First-principles data

AlN(0001) with NH₃ adsorbed on a quarter of the first-layer Al atoms and NH₂ on all the others, C atom (in C5HF6O2, which has no bond to the surface; bonded to O and 2 C; one of 2 alike) of reacted hexafluoroacetylacetone (enol) (split into C5HF6O2 (with no bond to the surface) and H (on N)), coverage 1.00 × 10¹⁴ cm⁻²; HSE06 ΔSCF on r2SCAN+rVV10 geometries (remark: not checked against measurements; the slab has an unscreened polarization field; other products may be lower); core-level C 1s binding-energy shift (relative to C bonded to O and 2 C in gaseous Hhfac, a mean over 2 such atoms) -3.47 eV
bare (10-10) facet of hexagonal wurtzite ZnO, C atom (in C4H12HfN2; bonded to 3 H and N; C-N 1.46 Å) of the adsorbed product of the step Hf(NMe2)3* → Hf(NMe2)2* + NMe2* (earlier: Hf(NMe2)4 dissociates at its bond to NMe2), coverage 0.75 × 10¹⁴ cm⁻²; r2SCAN ΔSCF on r2SCAN+rVV10 geometries (remark: not checked against measurements; bonds had lengthened beforehand, which the equation doesn't show; the product may have lower forms); C 1s core-level shift (CLS) vs. C bonded to 3 H and N in gas-phase TDMAH, averaged over 8 such atoms 0.24 eV; ΔEIS(C 1s) relative to C bonded to 3 H and N in gaseous Hf(NMe2)4, averaged over 8 such atoms 1.51 eV; relaxation part of the C 1s core-level binding-energy shift relative to C with 3 H and N neighbors in isolated gas-phase tetrakis(dimethylamino)hafnium, averaged over 8 such atoms -1.27 eV
OH-terminated amorphous SiO₂ (4.1 OH nm⁻²), C atom (in a molecule with no bond to the surface; bonded to 3 H and C; one of 2 alike) of intact adsorbed Hf(MeCp)2Me(OMe), coverage 0.69 × 10¹⁴ cm⁻²; HSE06 ΔSCF on r2SCAN+rVV10 geometries (remark: not checked against measurements; one small patch, and a learned potential made the glass; the surface is metastable, as it has a lower form); core-level C 1s binding-energy shift (relative to C bonded to 3 H and C in gaseous Hf(MeCp)2Me(OMe)) -0.07 eV
4H-carborundum (#186), P_Si-Sc_Si associate, 4H polytype, charge 0, on the Si site with 4 C at 1.88 to 1.89 Å, atom: C with 1 P at 1.75 Å, 2 Si at 1.86 to 1.87 Å and 1 Sc at 2.14 Å, 1.7 Å from the defect; PBEsol ΔSCF on r2SCAN geometries (remark: such values missed their lab check); ΔEB(C 1s) relative to the same site in the perfect lattice -0.23 eV; C 1s BE shift referenced to the mean over C sites in the pristine host -0.25 eV
bare m-ZrO₂(-111) surface, C atom (bonded to 3 H and N; one of 3 alike) of intact adsorbed NMe3, coverage 0.75 × 10¹⁴ cm⁻²; HSE06 ΔSCF on r2SCAN+rVV10 geometries (remark: not checked against measurements); core-level C 1s binding-energy shift (relative to C bonded to 3 H and N in gaseous NMe3) -0.10 eV
bare m-HfO₂(001) surface, C atom (bonded to 3 C and Ru) of intact adsorbed Ru(EtCp)2, coverage 0.95 × 10¹⁴ cm⁻²; HSE06 ΔSCF on r2SCAN+rVV10 geometries (remark: not checked against measurements; the surface is metastable, as it has a lower form; partly dissociated, with a bond stretched by over 18%; a bond of the surface opens); core-level C 1s binding-energy shift (relative to C bonded to 3 C and Ru in gaseous Ru(EtCp)2) 0.70 eV
p(2×2) asymmetric-dimer reconstruction of clean Si(100), C atom (bonded to H and 2 C) of intact adsorbed Pt(MeCp)Me3, coverage 0.85 × 10¹⁴ cm⁻²; PBEsol ΔSCF on r2SCAN+rVV10 geometries (remark: not checked against measurements; partly dissociated, with a bond stretched by over 18%; at best metastable, as a reacted form is lower); core-level C 1s binding-energy shift (relative to C bonded to H, 2 C and Pt in gaseous Pt(MeCp)Me3, 1.43, 1.43 and 2.33 Å from its heavy neighbours) -1.08 eV
bare, unpassivated (0001) surface of the α polymorph of Al₂O₃, C atom (bonded to 2 H, and to O and Al of the surface) of intact adsorbed CH2, coverage 0.73 × 10¹⁴ cm⁻²; HSE06 ΔSCF on r2SCAN+rVV10 geometries (remark: not checked against measurements); C 1s XPS peak shift in binding energy, referenced to C with 4 bonded H neighbours in CH₄ vapour -1.04 eV
Ir(111), with a quarter layer of O in fcc hollows (2×2), C atom (bonded to 3 H and N) of intact adsorbed MeNH2, coverage 0.98 per nm²; r2SCAN ΔSCF on r2SCAN+rVV10 geometries (remark: not checked against measurements); core-level C 1s binding-energy shift (relative to C bonded to 3 H and N in gaseous MeNH2, after adding the adsorbate-free surface's work function) -0.40 eV; initial-state part of the C 1s shift (relative to C bonded to 3 H and N in gaseous MeNH2, after adding the adsorbate-free surface's work function) 1.88 eV; final-state (screening) part of the C 1s shift (relative to C bonded to 3 H and N in gaseous MeNH2, after adding the adsorbate-free surface's work function) -2.28 eV